Calculated properties

vdW-DF2 run on Tl2FeFCl3 in Immm (remark: not the ground state) finished: heat of formation = -1.65 eV per atom